At the r2SCAN meta-GGA level, MgCdZn3Se5 (space group Imm2) shows an effective mass of electrons of 0.14 m_0.

At the DFT-LDA level, Sc3Al2N5 (space group Immm) shows an effective mass of electrons of 0.29 m_0.

At the r²SCAN+rVV10 level, a nanosheet of 2H-GaS (2 ML) shows an effective mass of electrons of 0.54 m_0.

At the DFT-LDA level, monoclinic Bi$_2$InSbS$_2$Te$_4$ (space group Pm) (remark: doubtful: the gap is so narrow that the bands may be inverted) shows an effective mass of electrons of 0.12 m_0.

At the r2SCAN meta-GGA level, orthorhombic Na$_2$Bi$_2$SO$_3$ (space group Imm2) shows an effective mass of electrons of 0.67 m_0.

According to RPBE, Cs2CdHgCl6 (space group Fm-3m) has an effective mass of electrons of 0.20 m_0.

At the DFT (PBE) level, triclinic MgH$_2$WO$_5$ (space group P$\bar{1}$) shows an effective mass of electrons of 3.31 m_0.

According to GLLB-SC, a sheet of 1T-HfS2 (space group P-3m1) (3 layers) (remark: doubtful: the result may have an error that comes from the set-up or the analysis) has an effective mass of electrons of 0.44 m_0.